First-principles data

When SiH3CH3 adsorbed on Si-terminated NiSi2(111) precovered with 1.7 PF3 per nm² (1.15 nm² cell) is calculated with rev-vdW-DF2, the C-H bond length within the adsorbate is 1.10 Å, the C-Si bond length within the adsorbate is 1.88 Å and the Si-H bond length within the adsorbate is 1.50 Å.

We ran rev-vdW-DF2 on TaH3(cyclo[CCHCHCHCH])Cp adsorbed on N-terminated ε-TaN(10-11) (remark: an adsorbate's ring lies on the surface, and has nearly left its metal) and found that its C-H bond length within the adsorbate is 1.15 Å and its longest Ta-H bond length within the adsorbate is 2.00 Å.